Simulation summary

r2SCAN predicts that a Ga atom (bonded to 4 O; 3.75 Å from the defect) at interstitial H (charge -1; as a hydroxyl; nearest metals Ga at 2.4 Å, Zn at 2.5 Å, Ga at 2.8 Å, In at 2.8 Å and Zn at 3.0 Å) in amorphous In-Ga-Zn oxide (In:Ga:Zn = 1:4:1) (remark: such values missed their lab check; a learned potential made the glass; metals trap two of the electrons, and in HSE06 such forms are almost never as stable as charge +1) has a ⁷¹Ga quadrupole coupling C_Q (eQV_zz/h) of 27.4 MHz and an asymmetry η$_Q$ of the quadrupole coupling tensor of 0.28.

r2SCAN predicts that a Ga atom (neighbours O at 1.83, 1.85, 1.87 and 1.92 Å; nearest metal Ga at 3.13 Å; 2.21 Å from the defect) at interstitial H (charge +1; as a hydroxyl; nearest metals Ga at 2.2 Å, Ga at 2.4 Å, Zn at 2.5 Å, Zn at 2.7 Å and Zn at 2.9 Å) in amorphous Ga-Zn oxide (Ga:Zn = 1:2) (remark: such values missed their lab check; a learned potential made the glass) has a ⁷¹Ga quadrupole coupling C_Q (eQV_zz/h) of 17.1 MHz and an asymmetry η$_Q$ of the quadrupole coupling tensor of 0.59.

HSE06 on r2SCAN geometries predicts that a Ga atom (bonded to 4 O; to 5 O without the defect; 3.94 Å from the defect) at an O vacancy with one H 2.1 Å away (charge -1; as H on metal; the missing O was bonded to 3 Ga; the metals nearest to the vacant site are Ga at 1.5 Å, Ga at 1.7 Å, Ga at 2.5 Å, Ga at 3.5 Å and Zn at 3.5 Å) in amorphous GaZnO_x (Ga/Zn = 5/1) (remark: such values missed their lab check; a learned potential made the glass; metals trap two of the electrons) has a ⁷¹Ga quadrupole coupling C_Q (eQV_zz/h) of 14.0 MHz.

HSE06 on r2SCAN geometries gives a Ga atom (bonded to 4 O; 3.90 Å from the defect) (the higher in coupling of 2 such) at an O vacancy (charge 0; the missing O was bonded to 1 In and 2 Ga; nearest metals Ga at 1.7 Å, Ga at 1.8 Å, In at 2.6 Å, In at 3.2 Å and Zn at 3.5 Å) in amorphous indium gallium zinc oxide with an atomic ratio of In:Ga:Zn = 2:3:1 (remark: such values missed their lab check; a learned potential made the glass) a ⁷¹Ga quadrupole coupling C_Q (eQV_zz/h) of 13.9 MHz.

LAK on r2SCAN geometries gives a Ga atom (bonded to 5 O; 3.98 Å from the defect) at interstitial H (charge -1; as H on metal; nearest metals Ga at 1.7 Å, In at 1.8 Å, Ga at 2.3 Å, In at 2.8 Å and Ga at 3.6 Å) in amorphous In-Ga oxide (In:Ga = 1:5) (remark: such values missed their lab check; a learned potential made the glass; usually not the lowest form at this charge) a ⁷¹Ga quadrupole coupling C_Q (eQV_zz/h) of -15.3 MHz.

r2SCAN predicts that a Ga atom (bonded to 4 O; 3.94 Å from the defect) at an O vacancy (charge 0; the missing O was bonded to 3 Ga; nearest metals Ga at 1.6 Å, Ga at 1.6 Å, Ga at 2.7 Å, Ga at 3.1 Å and Ga at 3.6 Å) in non-crystalline Ga$_2$O$_3$ (remark: such values missed their lab check; a learned potential made the glass) has a ⁷¹Ga quadrupole coupling C_Q (eQV_zz/h) of -14.1 MHz and an asymmetry η$_Q$ of the quadrupole coupling tensor of 0.88.

LAK on r2SCAN geometries gives a Ga atom (bonded to 4 O; 3.54 Å from the defect) at an O vacancy holding one H (charge +1; as H on metal; the missing O was bonded to 3 Ga; nearest metals Ga at 1.6 Å, Ga at 2.8 Å, Ga at 2.9 Å, In at 3.1 Å and Ga at 3.5 Å) in amorphous InGaO_x (In/Ga = 1/2) (remark: such values missed their lab check; a learned potential made the glass; the sign means little, as η is near 1) a ⁷¹Ga quadrupole coupling C_Q (eQV_zz/h) of -16.7 MHz.

HSE06 on r2SCAN geometries gives a Ga atom (bonded to 4 O; 3.06 Å from the defect) at interstitial H (charge +1; as a hydroxyl; nearest metals Ga at 2.2 Å, Ga at 2.4 Å, Ga at 2.6 Å, Ga at 3.1 Å and Zn at 3.3 Å) in amorphous GaZnO_x (Ga/Zn = 2/1) (remark: such values missed their lab check; a learned potential made the glass) a ⁷¹Ga quadrupole coupling C_Q (eQV_zz/h) of -16.1 MHz.

LAK on r2SCAN geometries gives a Ga atom (bonded to 5 O at 1.83 to 2.08 Å) in amorphous indium gallium zinc oxide with an atomic ratio of In:Ga:Zn = 1:2:1 (sample 6, generated by quenching, no defect introduced) (remark: such values missed their lab check; a learned potential made the glass) a ⁷¹Ga quadrupole coupling C_Q (eQV_zz/h) of -19.7 MHz.

HSE06 on r2SCAN geometries predicts that a Ga atom (with a share of the trapped electrons; neighbours O at 1.91, 1.93 and 1.98 Å; nearest metal Ga at 2.45 Å; 2.26 Å from the defect) at an O vacancy holding one H (charge -1; as H on metal; the missing O was bonded to 2 In and 2 Ga; nearest metals Ga at 2.3 Å, In at 2.3 Å, Ga at 2.5 Å, In at 2.7 Å and Ga at 2.8 Å) in amorphous In-Ga oxide (In:Ga = 1:1) (remark: such values missed their lab check; a learned potential made the glass; it may ionize in a larger cell; metals trap two of the electrons, and in HSE06 such forms are almost never as stable as charge +1) has a ⁷¹Ga quadrupole coupling C_Q (eQV_zz/h) of -29.6 MHz and an asymmetry η$_Q$ of the quadrupole coupling tensor of 0.31.

LAK on r2SCAN geometries gives a Ga atom (bonded to 4 O at 1.85 to 1.91 Å) in amorphous indium gallium zinc oxide with an atomic ratio of In:Ga:Zn = 3:2:1 (sample 6, generated by quenching, no defect introduced) (remark: such values missed their lab check; a learned potential made the glass) a ⁷¹Ga quadrupole coupling C_Q (eQV_zz/h) of 18.6 MHz.

HSE06 on r2SCAN geometries predicts that a Ga atom (bonded to 4 O; 3.91 Å from the defect) at interstitial H (charge +1; as a hydroxyl; nearest metals Zn at 2.2 Å, Zn at 2.4 Å, In at 2.6 Å, Zn at 2.6 Å and Ga at 2.9 Å) in amorphous In-Ga-Zn oxide (In:Ga:Zn = 1:3:2) (remark: such values missed their lab check; a learned potential made the glass) has a ⁷¹Ga quadrupole coupling C_Q (eQV_zz/h) of -29.3 MHz.